Formula & Space group & Case & Method & Remark & Substitutional energy [eV] \\
\hline
intermetallic Ti$_{2}$Pd$_{5}$ & P$\bar{1}$ & Mn$_{Ti}$ center, substitution level 1/8 & r²SCAN & - & 0.65 \\
NbW2Ge2Si4 & Fmm2 & Hf substituting for Nb, 1 in 4 & GGA-PBEsol & doubtful & 0.20 \\